First-principles data

We ran r2SCAN on Al₃As₂B₂P₃ (R3m, No. 160) (+1.5% equibiaxial strain in (0001), other strain components zero) and found that its E_strain is 5.524 meV per atom and its mean in-plane stress σ∥ (positive = tensile) is 3.204 GPa.

When the chromium nickel selenide CrNiSe₂ (P-31m, No. 162) (cell parameters taken from TiCrSe₂) is calculated with r2SCAN (remark: doubtful), the softest optical mode frequency at q = 0 (negative if unstable) is -259.6 cm⁻¹.

We ran r2SCAN on SrCaHf2N4 (P4mm) and found that its formation energy from the elements is -1.61 eV atom⁻¹.

When the rubidium silver iodide Rb₃AgI₂ (Immm, No. 71) is calculated with r2SCAN, the directionally averaged hole effective mass (harmonic mean) is 1.865 m_0.

We ran SOGGA11 on Ta₄W₄CuRu intermetallic (Cmmm, No. 65) and found that its mean atomic volume is 16.6 Å³ per atom.

When the cesium thallium telluride CsTlTe (P3m1, No. 156) is calculated with AK13, the directionally averaged hole effective mass (harmonic mean) is 1.776 m_0.

When CuIn₃Sb₂Te₂ (P-4m2, No. 115) (uniaxial [100] strain of -3%) is calculated with rev-vdW-DF2 (remark: doubtful: the cell isn't fully relaxed), the E_strain is 3.925 meV per atom and the uniaxial stress σ (positive in tension) is -1.357 GPa.

When AsCa₂Cu₂Sb (P-6m2, No. 187) (+2.4% equibiaxial strain in (10-10), other strain components zero) is calculated with MS-PBEl, the mean density of states in a window of roughly ±0.2 eV centred on EF is 0.169 states/eV per atom, the E_strain is 7.637 meV per atom and the mean in-plane stress σ∥ (positive = tensile) is 2.876 GPa.